Calculated properties

As$_5$Nb$_6$P in P$\bar{6}$2m was studied in SCAN, where its average DOS within approximately ±0.4 eV of the Fermi level equals 0.282 states/eV per atom. AuCoMnPt in Pmmm was studied in OFR2 (remark: not the ground state), where its average DOS within approximately ±0.4 eV of the Fermi level equals 0.662 states/eV per atom and its largest local spin magnetic moment μ$_{spin}$ equals 3.980 Bohr magnetons. Au$_3$HgTa$_4$Zr$_4$ in I4mm was studied in r²SCAN+D3(BJ)-ATM, where its average DOS within approximately ±0.4 eV of the Fermi level equals 0.791 states/eV per atom. NbSi2 in P21/m was studied in LAK, where its average DOS within approximately ±0.4 eV of the Fermi level equals 0.350 states/eV per atom. AsSeTi in C2/m was studied in GGA-PBEsol (remark: doubtful: it relaxed to a cell whose proportions differ from the given one's by over 8%), where its average DOS within approximately ±0.4 eV of the Fermi level equals 0.211 states/eV per atom and its highest Γ-point phonon frequency of the simulation cell equals 319.3 cm^-1. Within MS0, Nb$_2$RuTi$_2$ in R$\bar{3}$m is found to have an average DOS within approximately ±0.4 eV of the Fermi level of 1.046 states/eV per atom. Within SCAN, L10 ZnPt in P4/mmm (on the lattice of MnPt) is found to have an average DOS within approximately ±0.4 eV of the Fermi level of 0.236 states/eV per atom. AlGa$_3$Pt$_4$ in Im$\bar{3}$m was studied in HSE06, where its average DOS within approximately ±0.4 eV of the Fermi level equals 0.307 states/eV per atom and its highest Γ-point phonon frequency of the simulation cell equals 226.3 cm^-1. Within HISS+SOC, As$_2$Bi$_6$La$_3$Sb in C2/m (+0.5% (010) biaxial strain) is found to have an average DOS within approximately ±0.4 eV of the Fermi level of 0.504 states/eV per atom. CaCu$_2$In in Pmma was studied in GGA-PBEsol, where its average DOS within approximately ±0.4 eV of the Fermi level equals 0.425 states/eV per atom, its Hill shear modulus equals 32.23 GPa, its E$_{Hill}$ equals 83.41 GPa, its ν$_{VRH}$ equals 0.294, its longitudinal acoustic velocity (polycrystalline average) equals 4.190 km/s and its transverse elastic wave velocity in the polycrystal equals 2.263 km/s. NTiZr in Cmmm was studied in r²SCAN, where its average DOS within approximately ±0.4 eV of the Fermi level equals 0.507 states/eV per atom, its highest Γ-point phonon frequency of the simulation cell equals 577.5 cm^-1 and its Zr$_2$N–Ti$_2$N mixing energy (Pnnm endmembers as reference) equals 33.41 meV per atom. MgCdInBi in Pmmm was studied in HSE06, where its average DOS within approximately ±0.4 eV of the Fermi level equals 0.347 states/eV per atom and its highest Γ-point phonon frequency of the simulation cell equals 177.1 cm^-1.